Computed values

Ca3Ag2Zn7 (R-3m) was studied in PBEsol, where its energy of formation equals -0.3 eV per atom.
A substitutional antimony impurity at the sulfur site (Sb_S) in KHS (Cmcm) (1 in 8) was studied in HSE06, where its substitution energy equals 3.0 eV.
SrNi4SbAs2 (P4/mmm) was studied in SOGGA, where its density of states within about 0.4 eV of the Fermi level equals 0.773 states/eV per atom.
Hf substituting for Ti in Ti2VMo2 (R-3m) (1 in 14) was studied in PET-OMat-S (machine-learned potential), where its substitution energy equals 0.4 eV.
Within HSE06, a neutral Co vacancy in Sr2RhCoSi2 (P-4m2) (24-atom cell, from the pure elements) (remark: doubtful: it includes the strain energy of another functional's geometry) is found to have a defect formation energy of 1.8 eV.
Within HSE06, the (110) surface of AuCu4 (I4/mmm) (5.8 Å film) is found to have a density of states within about 0.2 eV of the Fermi level of 0.236 states/eV per atom.
Within optB88-vdW, a (100) film of NbPt (about 9 Å thick) is found to have a density of states within about 0.2 eV of the Fermi level of 1.042 states/eV per atom.
A substitutional sulfur impurity at the phosphorus site (S_P) (next to 4 In) in In2Al3P5 (I-4m2) (1 in 25) was studied in r2SCAN, where its substitution energy equals 0.4 eV.
Pd substituting for Zn in LiNbO3-type ZnSnO3 (R3c) (1 in 8) was studied in DD-r2SCANH, where its calculated widest gap near the Fermi level equals 3.110 eV, its calculated gap between filled and empty levels equals 3.110 eV, its net spin moment of the cell equals 2 μB and its largest spin moment on one atom equals 1.437 μB. As measured, undoped ZnSnO3 (R3c) has a band gap of 3.4 eV.
Hf4NO (P-1) was studied in HSE12, where its density of states within about 0.4 eV of the Fermi level equals 0.299 states/eV per atom.
Sc5GaN6 (C2/m) was studied in MACE-MPA-0 (machine-learned potential) (remark: without LO-TO splitting), where its top optical phonon equals 627 cm⁻¹.
Hg2Mg7ZnSe2Te8 (Cm) was studied in PBEsol, where its energy of formation equals -0.7 eV per atom.